DFT results

crystal, symmetry, system, expt., theory, remark, surface formation energy [J/m2]
half-Heusler TaFeSb(110) surface, -, d_slab = 4.2 Å, -, r2SCAN, -, 2.11
cubic CrFeCoZn(110) surface, F-43m, d_slab = 4.1 Å, -, LDA, doubtful: it includes the strain energy of another functional's geometry, 2.43
monoclinic MgSnO3(001) surface, C2/m, d_slab = 12.0 Å, -, PBEsol, -, 0.90
monoclinic Y2ScInN4(010) surface, Cm, d_slab = 8.4 Å, -, PBE, -, 2.01
orthorhombic TaReS2Te2(110) surface, Imm2, d_slab = 5.1 Å, -, r2SCAN, doubtful: it includes the strain energy of another functional's geometry, 0.51
VGeSn, Fdd2, "(010) surface, 9.0 Å film", -, PBEsol, -, 1.16
InGaNSb, R3m, "(11-20) surface, 7.8 Å film", -, SevenNet-l3i5 (machine-learned potential), -, 0.26
tetragonal AuGaAl(110) surface, P4mm, d_slab = 10.8 Å, -, MACE-MPA-0 (machine-learned potential), -, 0.58
trigonal TiCuAl(11-20) surface, P3m1, d_slab = 4.2 Å, -, PBE, -, 1.44
WMoO5, Amm2, "(010) surface, 5.6 Å film", -, vdW-DF2, doubtful: it includes the strain energy of another functional's geometry, 0.82
cubic NbC(001) surface, -, d_slab = 11.2 Å, NbC (Fm-3m): mean surface energy = 2.35 J/m², PW91, doubtful: it includes the strain energy of another functional's geometry, 1.42
orthorhombic InGaP2(100) surface, Pmn21, d_slab = 6.0 Å, -, PBEsol, -, 0.79
Ag(111) surface, -, d_slab = 12.0 Å, Ag (Fm-3m): mean surface energy = 1.14 J/m² (crystal-vapor), PET-MAD-S 1.6 (machine-learned potential), -, 0.92
orthorhombic PtNi2Al3(100) surface, Cmmm, d_slab = 4.1 Å, -, SevenNet-0 (machine-learned potential), -, 1.34
rhombohedral Hg4CdSeTe4(11-20) surface, R3m, d_slab = 4.6 Å, -, r2SCAN+rVV10, doubtful: it includes the strain energy of another functional's geometry, 0.23
hexagonal ReRu3(0001) surface, P63/mmc, d_slab = 8.6 Å, -, PBE, doubtful: it includes the strain energy of another functional's geometry, 2.75
monoclinic ZrCS(010) surface, C2/m, d_slab = 3.6 Å, -, PET-OMat-S (machine-learned potential), -, 0.06
hexagonal Mg2PCl(11-20) surface, P-6m2, d_slab = 13.4 Å, -, r2SCAN, -, 0.34
monoclinic In3AlP4(010) surface, Cm, d_slab = 4.1 Å, -, PBE, -, 0.51
orthorhombic HfZrTiN3(010) surface, Imm2, d_slab = 6.7 Å, -, PET-OMat-S (machine-learned potential), -, 1.13
monoclinic Co3Pd4(100) surface, C2/m, d_slab = 5.2 Å, -, LDA, -, 2.17
trigonal TaGeSi(0001) surface, P3212, d_slab = 8.9 Å, -, PBEsol, -, 2.29
face-centered tetragonal In(001) surface, -, d_slab = 20.2 Å, In (I4/mmm): mean surface energy = 0.63 J/m² (generally measured just below the melting point), WC, doubtful: it includes the strain energy of another functional's geometry, 0.49
Ir2Al9, P21/c, "(001) surface, 4.4 Å film", -, PET-MAD-S 1.6 (machine-learned potential), -, 1.73
orthorhombic FeNiB2(100) surface, Pmn21, d_slab = 4.6 Å, -, PBE, doubtful, 2.95
orthorhombic TiIrSi2(010) surface, Pmc21, d_slab = 4.7 Å, -, PET-OMAD-S (machine-learned potential), -, 1.51
trigonal AlBN2(11-20) surface, P3m1, d_slab = 10.0 Å, -, PET-OMAD-S (machine-learned potential), -, 0.94
rhombohedral Ga2NP(11-20) surface, R3m, d_slab = 3.5 Å, -, LDA, doubtful: it includes the strain energy of another functional's geometry, 0.56
tetragonal InZrCN(110) surface, P4/mmm, d_slab = 9.3 Å, -, LDA, doubtful: it includes the strain energy of another functional's geometry, 1.15
rhombohedral MgCu3(11-20) surface, R-3m, d_slab = 4.1 Å, -, revPBE, doubtful: it includes the strain energy of another functional's geometry, 1.17
Si2CGe, R3m, "(11-20) surface, 7.1 Å film", -, PET-OMat-S (machine-learned potential), -, 1.09
trigonal MgCuZnO3(11-20) surface, P3m1, d_slab = 9.6 Å, -, PBEsol, -, 1.04